{"formula": "Zn2Mn2Nb2O9", "sg": "P-3c1, No. 165", "xc": "r2SCAN+U", "calculated smallest direct gap [eV]": 2.49}
{"formula": "Ca4TiO5", "sg": "P1, No. 1", "xc": "r2SCAN+U", "calculated smallest direct gap [eV]": 1.19}
{"formula": "Ba2Sr(BO3)2", "sg": "C2/m, No. 12", "xc": "HSE06", "calculated smallest direct gap [eV]": 5.33}
{"formula": "CaMn3O4", "sg": "I-42m", "xc": "HSE06", "calculated smallest direct gap [eV]": 2.34}
{"formula": "NaGeRuO5", "sg": "C2/c", "xc": "HSE06", "calculated smallest direct gap [eV]": 2.51}
{"formula": "NaV4O8", "sg": "I-4, No. 82", "xc": "r2SCAN+U", "calculated smallest direct gap [eV]": 0.20}
{"formula": "aragonite CaCO3", "xc": "HSE06", "calculated smallest direct gap [eV]": 6.80}
{"formula": "CuTaF8", "sg": "C2/m, No. 12", "xc": "r2SCAN+rVV10", "calculated smallest direct gap [eV]": 0.53}
{"formula": "NaAlO2", "sg": "Pna21", "xc": "HSE06", "calculated smallest direct gap [eV]": 5.81}
{"formula": "Cs7LiSn8", "sg": "Pa-3", "xc": "HSE06", "calculated smallest direct gap [eV]": 1.63, "calculated band gap with SOC [eV]": 1.56}
{"formula": "Sc3ZrO5N", "sg": "I2_12_12_1, No. 24", "xc": "HSE06", "calculated smallest direct gap [eV]": 4.14}
{"formula": "CaBi2O6", "sg": "P-31m, No. 162", "xc": "HSE06", "calculated smallest direct gap [eV]": 2.82}